DFT results

* titanium disilicide (TiSi2) (P3212): mBEEF average DOS within approximately ±0.4 eV of the Fermi level 0.389 states/eV per atom
* UWC2 (Pnma): HSE06 hybrid DFT average DOS within approximately ±0.4 eV of the Fermi level 0.506 states/eV per atom
* RhCo6Ni2Al3 (Fmmm), neutral Al vacancy (next to 8 Co, 3 Ni and 1 Rh), 36-atom cell: r2SCAN+rVV10 average DOS within approximately ±0.4 eV of the Fermi level 0.729 states/eV per atom, near-E_F spin polarization -55.70 %, cell spin magnetic moment 35.67 μB, largest local magnetic moment (spin contribution) 1.993 μB
* U3Bi4 (I-43d): DFT (PBEsol) average DOS within approximately ±0.4 eV of the Fermi level 2.777 states/eV per atom, near-E_F spin polarization 81.63 %, largest local magnetic moment (spin contribution) 2.003 μB [measured: ordered moment = 1.96 μB (Th3P4 type, for U, U1-4 sites, net moment along [001])]
* MgSc3N (P1), neutral scandium vacancy defect (site 2 of 6), 30-atom cell: HISS average DOS within approximately ±0.4 eV of the Fermi level 0.599 states/eV per atom
* WTiMo2Se8 (Cm), N substituting for Se (site 4 of 8), 1 in 16: r2SCAN+D3(BJ) (remark: doubtful: the cells may differ in a second way, such as a distortion that only some of them made, so their differences needn't come from the stated change) average DOS within approximately ±0.4 eV of the Fermi level 0.267 states/eV per atom
* Sr2AgCu3Sb4 (P-4m2), neutral strontium vacancy defect, 40-atom cell: DFT (PBEsol) average DOS within approximately ±0.4 eV of the Fermi level 0.338 states/eV per atom
* Pt6Ga8Ge (R-3): DFT (PBEsol) average DOS within approximately ±0.4 eV of the Fermi level 0.212 states/eV per atom
* Hf4CuGaC2 (P-6m2): MS0 average DOS within approximately ±0.4 eV of the Fermi level 0.467 states/eV per atom
* Y3ZrO (Pm-3m), neutral oxygen vacancy defect, 40-atom cell: DFT (PBEsol) average DOS within approximately ±0.4 eV of the Fermi level 1.120 states/eV per atom
* Ba2SnBiO6 (Fm-3m): MS-PBEl average DOS within approximately ±0.4 eV of the Fermi level 0.099 states/eV per atom
* Zr2MoWSi2 (C2/m): DFT-LDA average DOS within approximately ±0.4 eV of the Fermi level 0.536 states/eV per atom
* Pd4Bi4Te3Se (R3): r2SCAN meta-GGA average DOS within approximately ±0.4 eV of the Fermi level 0.408 states/eV per atom, energy relative to the composition-weighted average of PdBiSe and PdBiTe in their P213 forms 7.740 meV/atom
* Sr2TaNbO6 (P4/mmm): AM05 average DOS within approximately ±0.4 eV of the Fermi level 0.243 states/eV per atom
* CuCo2O4 (Fd-3m): r2SCAN meta-GGA average DOS within approximately ±0.4 eV of the Fermi level 0.550 states/eV per atom, near-E_F spin polarization -61.60 %, largest local magnetic moment (spin contribution) 0.442 μB
* Y4C5 (Pbam), zirconium substituting for yttrium (5-fold site), 1 in 16: HSE06 hybrid DFT (remark: doubtful: the cells may differ in a second way, such as a distortion that only some of them made, so their differences needn't come from the stated change) average DOS within approximately ±0.4 eV of the Fermi level 0.220 states/eV per atom
* TaW3Se6Te2 (P3m1), Sb substituting for Te (next to 3 Ta), 1 in 6: HSE06+D3(BJ) average DOS within approximately ±0.4 eV of the Fermi level 0.135 states/eV per atom
* Zr2Ir6B (Fm-3m): LAK average DOS within approximately ±0.4 eV of the Fermi level 0.350 states/eV per atom
* TiRhCo2 (P4/mmm): rev-vdW-DF2 average DOS within approximately ±0.4 eV of the Fermi level 1.305 states/eV per atom
* Y5Ru2Au (Fmmm), nickel substituting for gold, 1 in 4: optB86b-vdW average DOS within approximately ±0.4 eV of the Fermi level 0.822 states/eV per atom
* Ba2AgZn3 (Fmmm), lithium substituting for silver, 1 in 4: r2SCAN+SOC average DOS within approximately ±0.4 eV of the Fermi level 0.734 states/eV per atom
* MoCrAs2P2 (Cm): DFT-LDA average DOS within approximately ±0.4 eV of the Fermi level 0.425 states/eV per atom
* Ti6CoSb2 (P-62m), neutral antimony vacancy defect, 27-atom cell: HSE06 hybrid DFT average DOS within approximately ±0.4 eV of the Fermi level 0.744 states/eV per atom
* rock-salt indium monotelluride, beryllium substituting for indium, 1 in 16: r2SCAN meta-GGA average DOS within approximately ±0.4 eV of the Fermi level 0.411 states/eV per atom
* Zr2Co12P7 (P-6), boron substituting for phosphorus (site 1 of 3), 1 in 14: DFT (PBEsol) average DOS within approximately ±0.4 eV of the Fermi level 0.729 states/eV per atom, cell spin magnetic moment 11.37 μB, largest local magnetic moment (spin contribution) 0.912 μB
* D022 niobium trialuminide (I4/mmm): DFT (PBEsol) average DOS within approximately ±0.4 eV of the Fermi level 0.173 states/eV per atom
* TiSn3SAsSe6 (Pm), middle pair: DFT-LDA average DOS within approximately ±0.4 eV of the Fermi level 0.290 states/eV per atom
* MgZrAu6 (C2/m), neutral gold vacancy defect (next to 8 Au, 2 Mg and 2 Zr), 32-atom cell: r2SCAN meta-GGA average DOS within approximately ±0.4 eV of the Fermi level 0.372 states/eV per atom
* Hf2RhAl3 (R-3m), germanium substituting for aluminum, 8.33% Ge: SCAN+rVV10 average DOS within approximately ±0.4 eV of the Fermi level 0.688 states/eV per atom
* MgSc2Mn (P4/mmm): HSE06 hybrid DFT average DOS within approximately ±0.4 eV of the Fermi level 0.625 states/eV per atom, near-E_F spin polarization -23.89 %, largest local magnetic moment (spin contribution) 3.845 μB
* Sr3Ta4O12 (Im-3), neutral strontium vacancy defect, 38-atom cell: r2SCAN meta-GGA average DOS within approximately ±0.4 eV of the Fermi level 0.146 states/eV per atom
* Ca2RuIr3Si4 (P-4m2), Pd substituting for Ru, 1 in 4: MS0 average DOS within approximately ±0.4 eV of the Fermi level 0.439 states/eV per atom